orthorhombic ScInO3 (Ibca) by r2SCAN meta-GGA -> magnetization M 0.00 μ_B/atom
Lu11Y12PdO24(O2)12 (Cm) by r2SCAN meta-GGA (remark: the magnetic order is undecided) -> magnetization M 0.04 μ_B/atom
tetragonal ordered ZnSe0.5S0.5 (I-42d) by r2SCAN meta-GGA -> magnetization M 0.00 μ_B/atom
cubic Rb3YF6 (Fm-3m) by r²SCAN+rVV10 -> magnetization M 0.00 μ_B/atom
cubic HfS2 (Fd-3m) by r2SCAN meta-GGA -> magnetization M 0.00 μ_B/atom
tetragonal ordered InSb0.5As0.5 (I-42d) by r²SCAN+rVV10 -> magnetization M 0.00 μ_B/atom
tetragonal LaCo2Ge2 (I4/mmm) by r2SCAN meta-GGA -> magnetization M 0.00 μ_B/atom
rhombohedral Nd2Fe4Rh13 (R3m) by r2SCAN meta-GGA (remark: 4f moments left out) -> magnetization M 0.00 μ_B/atom